Simulation summary

BLi2N2Na in I4/mmm, tetragonal | r²SCAN | mean atomic volume 10.3 Å³ per atom